First-principles data

formula; symmetry; system; theory; remark; result
CeOBiS2 (100); P4/nmm; 8.1 Å film; vdW-DF2; -; "density of states within about 0.2 eV of the Fermi level 1.225 states/eV per atom; spin polarisation near the Fermi level 74.71 %; largest spin moment on one atom 0.652 μB"
PdNi2Sn4 (001); C2/m; 15.2 Å film; LDA; -; density of states within about 0.2 eV of the Fermi level 0.584 states/eV per atom
YAg2In; Fm-3m; -; HSE; -; "density of states within about 0.2 eV of the Fermi level 0.280 states/eV per atom; mean Fermi velocity 8.443 10⁵ m/s"
Sc3Si (001); Pnma; 8.4 Å film; HSE; -; density of states within about 0.2 eV of the Fermi level 0.746 states/eV per atom
TiNb4; C2/m; -; LDA; -; density of states within about 0.2 eV of the Fermi level 1.517 states/eV per atom
HfZrVS6; P312; sheet, 1 layer; LDA; -; "density of states within about 0.2 eV of the Fermi level 0.583 states/eV per atom; spin polarisation near the Fermi level 98.97 %; largest spin moment on one atom 0.930 μB"
SrMgCu2Ga2 (11-20); P-3m1; 8.5 Å film; SG4; -; density of states within about 0.2 eV of the Fermi level 0.409 states/eV per atom
Ru4Ni; Immm; (001) surface, 13.1 Å film; r²SCAN+rVV10; -; density of states within about 0.2 eV of the Fermi level 1.040 states/eV per atom
ScZr2Zn5 (100); I4/mmm; 6.6 Å film; r²SCAN; -; density of states within about 0.2 eV of the Fermi level 0.782 states/eV per atom
HfTiMoNi (110); F-43m; 6.6 Å film; mBEEF; -; density of states within about 0.2 eV of the Fermi level 0.937 states/eV per atom
Fe4Co3; -; film, in (001) orientation,, about 10 Å thick ({100} on the underlying cubic axes), with Ru for the outermost Fe; GGA-PBEsol; doubtful; density of states within about 0.2 eV of the Fermi level 1.412 states/eV per atom
Sc2Pd2Ga; Immm; -; PBEsol+D3(BJ)+SOC; -; density of states within about 0.2 eV of the Fermi level 0.677 states/eV per atom
Ti4Mo (100); P2_1/m; 8.9 Å film; GGA-PBEsol; -; density of states within about 0.2 eV of the Fermi level 1.643 states/eV per atom
Nb5W4 (100); I4/mmm; 9.7 Å film; GGA-PBEsol; doubtful; density of states within about 0.2 eV of the Fermi level 1.016 states/eV per atom
Ti5Nb; Amm2; -; r²SCAN; -; density of states within about 0.2 eV of the Fermi level 1.187 states/eV per atom
YTi2Co3 (110); P4/mmm; 6.3 Å film; r²SCAN; doubtful; density of states within about 0.2 eV of the Fermi level 0.983 states/eV per atom